Simulation summary

r²SCAN+D3(BJ) predicts that Nb2MoVS8 [P-6m2, No. 187] has a lattice parameter along the a axis of 3.257 Å and a c-axis lattice parameter of 24.38 Å.